Computed values

Mg- and Ta-codoped o-Hf$_{0.5}$Zr$_{0.5}$O$_2$ (Pca2₁), Mg at 6.25% and Ta at 12.5% of the cation sublattice, 0 GPa, Hf$_{13}$Zr$_{13}$Ta$_4$Mg$_2$O$_{64}$ quasirandom supercell, single configuration, single domain, 1-axis on the long axis, 3-axis on the polarization vector as defined from cubic fluorite
functional: HSE
remark: not checked against measurements
piezoelectric charge constant d33: -1.9 pm/V
piezoelectric charge constant d31: -7.4 pm/V
piezoelectric charge constant d32: -1.5 pm/V
piezoelectric charge constant d15: -5.2 pm/V
piezoelectric charge constant d24: 6.2 pm/V
thin-film piezoelectric coefficient d33,f along c, substrate-clamped: -3.88 pm/V

(Mg, Sn)-codoped w-GaN with Mg on 16.7% and Sn on 16.7% of cation sites, cell and ions relaxed to zero stress, one Ga$_{32}$Mg$_8$Sn$_8$N$_{48}$ SQS cell, single ferroelectric domain
functional: r²SCAN
remark: the same calculation in r2SCAN+rVV10 missed its lab check
piezoelectric charge constant d33: 4.5 pm/V
piezoelectric charge constant d31: -2.1 pm/V
piezoelectric charge constant d15: -3.9 pm/V
thin-film piezoelectric coefficient d33,f along c, substrate-clamped: 3.26 pm/V

Mg- and W-codoped o-Hf$_{0.5}$Zr$_{0.5}$O$_2$ (Pca2₁), Mg at 6.25% and W at 6.25% of the cation sublattice, 0 GPa, Hf$_{14}$Zr$_{14}$Mg$_2$W$_2$O$_{64}$ quasirandom supercell, single configuration, single domain, 1-axis on the long axis, 3-axis on the polarization vector as defined from cubic fluorite
functional: r2SCAN+rVV10
remark: not checked against measurements
piezoelectric charge constant d33: -2.5 pm/V
piezoelectric charge constant d31: -4.8 pm/V
piezoelectric charge constant d32: -1.9 pm/V
piezoelectric charge constant d15: -4.0 pm/V
piezoelectric charge constant d24: 7.8 pm/V
thin-film piezoelectric coefficient d33,f along c, substrate-clamped: -4.34 pm/V